DFT results

Within r2SCAN meta-GGA, PdYSb (space group P63mc) is found to have a calculated SOC-corrected band gap of 0.00 eV.